Computed values

[r²SCAN+rVV10] NO adsorbed on Cl-terminated Si(100)-(2×1) with one Cl per dimer atom, coverage 0.85 per nm², reacted: its N on 2 Si, its O on 1 Si, inserted into a surface bond, and in the surface 2 Si-Si bonds opened (remark: not checked against measurements; other products may be lower): reaction energy for chemisorption from the gas, with reaction at the surface (negative = exothermic) = -1.46 eV
[r²SCAN+rVV10] dicobalt hexacarbonyl tert-butylacetylene adsorbed on bare monoclinic HfO2(-111), coverage 0.76 per nm², reacted: 3 of its O on 1 Hf, 1 of its Co on 1 O, rearranged, and in the adsorbate 1 Co-C bond opened and 1 C-C and 2 Co-C bonds formed (remark: not checked against measurements; other products may be lower): reaction energy for chemisorption from the gas, with reaction at the surface (negative = exothermic) = -2.33 eV
[ωB97M-V//r²SCAN+rVV10] acetic acid adsorbed on bare rutile TiO2(110), coverage 0.87 per nm², reacted: split into C2H3O2 (on Ti) and H (on O), 1 O-H bond opened (remark: depends on the slab's thickness; other products may be lower): reaction energy for chemisorption from the gas, with reaction at the surface (negative = exothermic) = -2.37 eV
[r²SCAN+rVV10] Si2H6 on clean Rh(111), coverage 1.01 per nm², reacted: split into Si2H2 (on Rh) and 4 × H (on Rh), 4 Si-H bonds opened (remark: this method missed its lab check): reaction energy for chemisorption from the gas, with reaction at the surface (negative = exothermic) = -6.60 eV